HSE gives CaCdF4 [P4/mmm] a calculated band gap E<sub>g</sub> of 6.38 eV.